[r²SCAN+rVV10] InAlSe3 in Cmc2_1: elastic constant C44 = 3.5 GPa, elastic constant C55 = 24.6 GPa, elastic constant C66 = 12.9 GPa
[r2SCAN] Pd4Se in P-42_1c: elastic constant C11 = 204 GPa, elastic constant C12 = 117 GPa, elastic constant C13 = 130 GPa, elastic constant C33 = 183 GPa, elastic constant C44 = 40.0 GPa, elastic constant C66 = 46.1 GPa
[r2SCAN] Zr2Pt2Zn3 in C2/m: elastic constant C46 = -1.4 GPa
[r²SCAN+U] spinel ZnFeCrO4 in Imma: elastic constant C44 = 91.2 GPa, elastic constant C55 = 88.3 GPa, elastic constant C66 = 56.3 GPa
[r2SCAN] RbOs2O6 in Fd-3m: elastic constant C11 = 234 GPa, elastic constant C12 = 87.8 GPa, elastic constant C44 = 94.0 GPa
[r2SCAN] RbLaSi(CN2)4 in I-4 (remark: elastically unstable): elastic constant C16 = 13.8 GPa
[r²SCAN+rVV10] CdSnSbP in Cc: elastic constant C46 = -0.5 GPa
[r2SCAN] Y2NiRh3Ga4 in P-4m2: elastic constant C11 = 159 GPa, elastic constant C12 = 111 GPa, elastic constant C13 = 125 GPa, elastic constant C33 = 174 GPa, elastic constant C44 = 36.3 GPa, elastic constant C66 = 41.1 GPa